Q: What does r2SCAN + spin-orbit coupling give for cubic Ca5Pd6Ge6 (space group Im-3m) (r2SCAN-optimized geometry)?
A: The mean Fermi velocity is 6.58 ×10⁵ m/s.